Computed values

YCrO3 in Pnma by Boltzmann equation in r²SCAN+U -> κ$_{C}$/(κ$_{P}$ + κ$_{C}$) at T = 600 K (r2SCAN+U phonon BTE) 12.19 %, mean fractional linewidth ⟨Γ/ω⟩ at T = 600 K from the r2SCAN+U phonon Boltzmann equation 3.11 %